{"formula": "MgTi3C", "sg": "Pm-3m", "case": "In substituting for Mg, 1 in 8", "xc": "HSE12", "electronic density of states near the Fermi level (within about 0.4 eV) [states/eV per atom]": 0.378}
{"formula": "Mo₃TaSe₆Te₂", "sg": "Cm", "xc": "HISS", "electronic density of states near the Fermi level (within about 0.4 eV) [states/eV per atom]": 0.268}
{"formula": "InMg₇", "sg": "P-6m2", "case": "Mg-site Sn (site 2 of 3), 4.76% Sn-doped", "xc": "r2SCAN", "electronic density of states near the Fermi level (within about 0.4 eV) [states/eV per atom]": 0.393}
{"formula": "La₄SbAs₂Te", "sg": "P2/m", "case": "neutral La-site vacancy (next to 3 As, 1 Sb and 2 Te), 32-site supercell", "xc": "optB88-vdW", "electronic density of states near the Fermi level (within about 0.4 eV) [states/eV per atom]": 0.200}
{"formula": "Pd₅Ag₃", "sg": "Imm2", "xc": "r²SCAN+D3(BJ)-ATM", "electronic density of states near the Fermi level (within about 0.4 eV) [states/eV per atom]": 0.836}
{"formula": "Al₄Ni₂Co", "sg": "R-3m", "case": "Ni-site Fe, 1 out of 8", "xc": "HSEsol", "electronic density of states near the Fermi level (within about 0.4 eV) [states/eV per atom]": 0.240}
{"formula": "Rh₅Cr₂", "sg": "C2/c", "xc": "r2SCAN", "electronic density of states near the Fermi level (within about 0.4 eV) [states/eV per atom]": 1.070}
{"formula": "Al₂PAs", "sg": "C2/m", "case": "P-site Ge, 1 out of 12", "xc": "MVS", "electronic density of states near the Fermi level (within about 0.4 eV) [states/eV per atom]": 0.186}
{"formula": "RhSc₃Y₃Si₂", "sg": "P-62m", "xc": "optPBE-vdW", "electronic density of states near the Fermi level (within about 0.4 eV) [states/eV per atom]": 1.141}
{"formula": "Nb₂ScYGe₂", "sg": "P4mm", "case": "neutral interstitial H atom, 24-site supercell", "xc": "r²SCAN-L", "electronic density of states near the Fermi level (within about 0.4 eV) [states/eV per atom]": 0.668}
{"formula": "RhNb", "sg": "P4/mmm", "case": "Rh-site Ag, 1 out of 16", "xc": "N12", "electronic density of states near the Fermi level (within about 0.4 eV) [states/eV per atom]": 0.867}
{"formula": "ZrYP₂", "sg": "R-3m", "case": "neutral Zr self-interstitial, 28-site supercell", "xc": "HISS", "electronic density of states near the Fermi level (within about 0.4 eV) [states/eV per atom]": 0.298}
{"formula": "Sc2GeSe4", "sg": "R3m", "case": "neutral Se vacancy (site 4 of 4), 28-atom cell", "xc": "rVV10", "electronic density of states near the Fermi level (within about 0.4 eV) [states/eV per atom]": 0.264}
{"formula": "Cu₂PtMn", "sg": "I-4m2", "case": "Cu-site Au (site 1 of 2), 1 out of 16", "xc": "PBEsol", "electronic density of states near the Fermi level (within about 0.4 eV) [states/eV per atom]": 0.349, "total magnetization of the cell [μB]": 0.061, "largest local spin magnetic moment μ_spin [μB]": 3.623}
{"formula": "AlGaPt₂Sr", "sg": "I-4m2", "case": "Pt-site Pd, 1 out of 10", "xc": "r2SCAN", "electronic density of states near the Fermi level (within about 0.4 eV) [states/eV per atom]": 0.435}
{"formula": "Co₄Hf₂ScSi₄", "sg": "C2/m", "case": "neutral Sc antisite on the Hf site, 33-site supercell", "xc": "r2SCAN", "electronic density of states near the Fermi level (within about 0.4 eV) [states/eV per atom]": 0.605}
{"formula": "RbO₈", "sg": "P4/mmm", "xc": "optB88-vdW", "electronic density of states near the Fermi level (within about 0.4 eV) [states/eV per atom]": 0.413}
{"formula": "Ga₂ZnSr₂", "sg": "C2/m", "case": "neutral Zn-site vacancy, 30-site supercell", "xc": "HISS", "electronic density of states near the Fermi level (within about 0.4 eV) [states/eV per atom]": 0.476}
{"formula": "Ti₆C₃N₂", "sg": "C2/m", "case": "C-site B (site 1 of 2), 1 out of 9", "xc": "r2SCAN", "electronic density of states near the Fermi level (within about 0.4 eV) [states/eV per atom]": 0.347}
{"formula": "LaPd2Al4Si", "sg": "P4/nmm", "case": "Au substituting for Pd (5-fold site), 1 in 8", "xc": "HSE06", "electronic density of states near the Fermi level (within about 0.4 eV) [states/eV per atom]": 0.277}
{"formula": "CaPdPtGe2", "sg": "I-4m2", "case": "neutral Ca vacancy, 25-atom cell", "xc": "HISS", "electronic density of states near the Fermi level (within about 0.4 eV) [states/eV per atom]": 0.383}
{"formula": "Ta₂CN", "sg": "P-6m2", "case": "C-site P, 1 out of 8", "xc": "MS-B86bl", "electronic density of states near the Fermi level (within about 0.4 eV) [states/eV per atom]": 0.470}
{"formula": "Hf3Sn2Se5Te5", "sg": "P1", "case": "neutral Te vacancy (site 3 of 5), 30-atom cell", "xc": "TM", "electronic density of states near the Fermi level (within about 0.4 eV) [states/eV per atom]": 0.250}
{"formula": "Ta4WRu3", "sg": "I4/mmm", "xc": "PBEsol", "electronic density of states near the Fermi level (within about 0.4 eV) [states/eV per atom]": 0.863}